DFT results

1. monoclinic In$_{3}$AsS$_{3}$ (Cm, no. 8), T/K = 600: r2SCAN+rVV10 median v$_{g}$ (heat carriers, highest-κ direction) 1.4 km s⁻¹, median lifetime of phonons carrying heat along the best-conducting direction 5.6 ps
2. PdO2 (P63mc), at 600 K: r2SCAN+rVV10 v$_{median}$ of heat carriers along the axis of smallest κ 1.0 km s⁻¹, median lifetime of phonons carrying heat along the worst-conducting direction 18 ps
3. rhombohedral AuGaS$_{2}$ (R$\bar{3}$m, no. 166), T/K = 600: DFT (r2SCAN) median v$_{g}$ (heat carriers, highest-κ direction) 3.3 km s⁻¹, median lifetime of phonons carrying heat along the best-conducting direction 9.4 ps
4. HfSeS (P21/m), at 600 K: r2SCAN+rVV10 v$_{median}$ of heat carriers along the axis of smallest κ 1.4 km s⁻¹, median lifetime of phonons carrying heat along the worst-conducting direction 36 ps
5. YScS3 (Pnma), at 600 K: DFT (r2SCAN) median v$_{g}$ (heat carriers, highest-κ direction) 2.0 km s⁻¹, median lifetime of phonons carrying heat along the best-conducting direction 1.2 ps
6. monoclinic PdSiS$_{3}$ (C2/m, no. 12), T/K = 300: r2SCAN+rVV10 v$_{median}$ of heat carriers along the axis of smallest κ 1.0 km s⁻¹, median lifetime of phonons carrying heat along the worst-conducting direction 26 ps
7. triclinic SnBSe$_{3}$ (P1, no. 1), T/K = 600: r2SCAN+rVV10 median v$_{g}$ (heat carriers, highest-κ direction) 1.5 km s⁻¹, median lifetime of phonons carrying heat along the best-conducting direction 8.1 ps
8. BaW2O6 (C2/m), at 300 K: r2SCAN+U v$_{median}$ of heat carriers along the axis of smallest κ 1.4 km s⁻¹, median lifetime of phonons carrying heat along the worst-conducting direction 9.7 ps
9. orthorhombic CsTmCdTe$_{3}$ (Cmcm, no. 63), T/K = 300: r2SCAN+rVV10 median v$_{g}$ (heat carriers, highest-κ direction) 1.1 km s⁻¹, median lifetime of phonons carrying heat along the best-conducting direction 12 ps
10. orthorhombic DyAsSe (Pnma, no. 62), T/K = 600: DFT (r2SCAN) median v$_{g}$ (heat carriers, highest-κ direction) 1.6 km s⁻¹, median lifetime of phonons carrying heat along the best-conducting direction 4.3 ps
11. FeIn2PuO8 (Cmmm), at 300 K: r2SCAN+U median v$_{g}$ (heat carriers, highest-κ direction) 3.1 km s⁻¹, median lifetime of phonons carrying heat along the best-conducting direction 13 ps
12. trigonal SrRuOsO$_{6}$ (P312, no. 149), T/K = 300: DFT (r2SCAN) median v$_{g}$ (heat carriers, highest-κ direction) 1.8 km s⁻¹, median lifetime of phonons carrying heat along the best-conducting direction 10 ps